We ran RPBE + harmonic transition-state theory on rescaled r2SCAN geometries and vibrations on F migration by the interstitial mechanism in RuAl in Pm-3m (under 1 bar of F2, as if the solution stayed dilute and no compound formed) (remark: not checked against measurements; rough, as the barrier is comparable to kT) and found that its log10 P (permeability in atoms/m/s, T = 100 °C) is -2.1, its log10 P (permeability in atoms/m/s, T = 400 °C) is 6.9 and its log10 P (permeability in atoms/m/s, T = 800 °C) is 11.1.
We ran ωB97M-V//ωB97X-D3(BJ) on the gas-phase dissociation Hf(NMe2)2⁺ → Hf(NMe2) + NMe2⁺ (remark: not checked against measurements; a ground state's spin is unsure; the ion is taken intact, though it has a lower isomer) and found that its energy of dissociation at 0 K is 6.84 eV.
When the O-H pair (O$_{\mathrm{i}}$–H$_{\mathrm{i}}$) in beta-Si$_{3}$N$_{4}$ in P6$_{3}$/m, hexagonal (μ$_{tot}$(q = -2) = 1 μB, μ$_{tot}$(q = -3) = 0 μB, q = -2 in a metastable atomic configuration) is calculated with HISS (remark: one charge is never the lowest (negative U); the pair isn't bound at some charges; such barriers missed their lab check, and real ones can be far lower), the classical electron capture barrier at charge -2 from the configuration coordinate diagram is 0.34 eV, the Marcus barrier for electron capture in charge state -2 is 0.39 eV and the E$_{b}$ (Marcus), hole capture, q = -3 is 0.26 eV.
We ran transition-state theory on RPBE//r2SCAN+rVV10 on the reaction Cl* + H* → HCl(g) (recombinative desorption) at neighbouring atoms of two dimers in one row (Si-Cl and Si-H) on Si(001)-(2×1):H with one Ge atom immediately below the reaction site, which is itself not part of the H coverage (2.36 nm² surface cell) (remark: r2SCAN+rVV10 missed its lab check on barriers; the products lie above the transition state) and found that its log10(k/s⁻¹) at 400 °C is -6.1, its log10(k/s⁻¹) at 600 °C is -1.5, its log10(k/s⁻¹) at 800 °C is 1.4 and its log10(k/s⁻¹) at 1000 °C is 3.4.
When the aqueous cleavage of the Si-N bond of Si(NH2)3-NHSiH3 (a cluster model of silicon nitride) by HO2⁻ (keeping its O-O bond) (3 further explicit waters, etchant at 1 mol/L, associative path) is calculated with LC-ωPBE-D3(BJ)/SMD//B3LYP-D4 (remark: this method missed its lab check; the change with temperature is unreliable; ωB97M-V's Si-N barriers are far below those from measured etch rates), the log10 of the reaction rate per bond in 1/s from the Eyring equation at 80 °C with 1 M etchant is 2.1.
We ran DD-r2SCAN on a Ru interstitial in GaN (total magnetization (μB): 0 for q = +2, 1 for q = +1) (remark: one charge is never the lowest (negative U)) and found that its (+/2+) double donor level above the valence band is 2.77 eV and its (+/2+) double donor level below the conduction band is 0.92 eV.
We ran optB88-vdW//rev-vdW-DF2 on the reaction W(CH3)6(g) + 8/3 Si3H8(g) → WSi2(s) + 6 SiH3CH3(g) + 5/3 H2(g) (remark: this method missed its lab check, putting depositions too far uphill) and found that its electronic energy change of the reaction, ΔE is -7.00 eV, its reaction Gibbs energy at 200 °C with all gaseous species at partial pressures of 1 bar is -9.14 eV, its reaction Gibbs energy at 300 °C with all gaseous species at partial pressures of 1 bar is -9.56 eV and its reaction Gibbs energy at 400 °C with all gaseous species at partial pressures of 1 bar is -9.97 eV.
When InP (F-43m) with Si on 6.25% of the In sites (1.2×10²¹ cm⁻³) (periodic array of neutral dopants, at the undoped r2SCAN+rVV10 lattice, no spin-orbit coupling) is calculated with LAK on r2SCAN geometries (remark: the same calculation in HSE06 missed its lab check), the calculated doping-induced change in the separation of the host-like conduction and valence band edges is -0.115 eV.
When anti-site disordering in Al$_{3}$Sc in Pm$\bar{3}$m, cubic (degree of long-range order η = 0.90, 1 for perfect order, 0 for a random alloy) is calculated with PBEsol, the calculated density is 3.06 g cm⁻³ and the volumetric strain with respect to the ideal crystal with an equal number of sites (error bar of at least 0.5 percentage points) is 0.9 %.
We ran r2SCAN+rVV10 on methanesulfonic acid adsorbed on a-SiO$_{2}$ with an OH site density of 4.1 sites/nm² (1.45 nm² supercell) (remark: one patch of a glass that a learned potential made; the slab has a lower form) and found that its nearest-neighbour distance from the molecule's H to surface O is 1.59 angstrom, its nearest-neighbour distance from the molecule's O to surface H is 1.75 angstrom, its maximum O-H bond elongation upon adsorption is 4 % and its net charge of the adsorbed molecule by Bader charge analysis is -0.02 e.
When Ge-doped t-ZrO$_{2}$ (P42/nmc, 6.25% Ge on cation sites) (in-plane lattice fixed to the polar phase's (111) plane at -2% biaxial strain, most stable orientation of this phase, one Zr$_{30}$Ge$_{2}$O$_{64}$ special quasirandom structure) is calculated with LDA (remark: the same calculation in r2SCAN+rVV10 missed its lab check), the ΔE relative to the polar Pca2_1 film is -54.7 meV per formula unit.
When the lanthanum–tungsten neutral-atom pair in isolation (lowest-energy electronic solution found, interaction potential in units of the bare nucleus–nucleus Coulomb energy) is calculated with scalar-relativistic r2SCAN (remark: not checked against measurements), the interatomic screening function at 0.9 Å separation is 0.00729 and the interatomic screening function at 1 Å separation is 0.00504.
We ran scalar-relativistic r2SCAN on the phosphorus–barium neutral-atom pair in isolation (energetically most favorable electronic state identified) and found that its highest occupied molecular orbital energy at a separation of 0.25 Å is -3.76 eV, its highest occupied molecular orbital energy at a separation of 0.3 Å is -2.90 eV, its highest occupied molecular orbital energy at a separation of 0.35 Å is -2.62 eV, its highest occupied molecular orbital energy at a separation of 0.4 Å is -2.76 eV, its highest occupied molecular orbital energy at a separation of 0.45 Å is -2.99 eV and its highest occupied molecular orbital energy at a separation of 0.5 Å is -4.04 eV.
We ran r2SCAN on an In atom (bonded to 6 O; 2.61 Å from the defect) at interstitial H (charge -1; as a hydroxyl; nearest metals Zn at 2.4 Å, In at 2.6 Å, In at 2.8 Å, In at 2.9 Å and In at 3.1 Å) in a-In–Ga–Zn–O with cation ratio In:Ga:Zn = 5:1:6 (remark: not checked against measurements; a learned potential made the glass; metals trap two of the electrons, and in HSE06 such forms are almost never as stable as charge +1; includes a lasting rearrangement of the glass; without the cell's charged background, about 0.2 eV higher per unit of positive charge; with the core hole its sign may differ) and found that its initial-state chemical shift of the In 1s binding energy from its mean in the defect-free film is -0.09 eV and its initial-state In 1s core-level shift (CLS) from the same atom's binding energy in the pristine structure is -0.04 eV.
We ran transition-state theory on ωB97M-V//r2SCAN+rVV10 on the reaction Mo(CO)6 → Mo(CO)5* + CO at a full inhibitor layer of 1,2,4-triazole (bound by triazole + OH* → C2H2N3* + H2O; 2.7 per nm²), less one molecule per cell, on a-Al$_{2}$O$_{3}$ with an OH site density of 7.2 sites/nm² (cell footprint 1.11 nm², gas pressure set to 10 Pa) (remark: not checked against measurements; one patch of a glass that a learned potential made; the slab has a lower form; with estimated vibrations) and found that its E$_{a}$(from adsorbed state, 250 °C) in the Arrhenius rate law is 1.31 eV, its common logarithm of the forward reaction rate coefficient (per second, from the adsorbed state) at 250 °C is -0.3, its log10 of the reverse rate constant in s⁻¹ at 250 °C is 5.7 and its log10 of the reactive sticking coefficient at 250 °C is -11.2.
We ran r2SCAN+rVV10 on wurtzite-structure Al$_{0.75}$Sc$_{0.25}$N with 8.33% of its cation sites occupied by La ((0001) thin film under -3% biaxial strain, one quasirandom Al$_{32}$Sc$_{12}$La$_{4}$N$_{48}$ supercell, monodomain state) and found that its clamped-ion piezoelectric constant e33 is -0.73 C/m², its e33, ionic part is 2.44 C/m² and its clamped-ion elastic stiffness C33 is 401 GPa.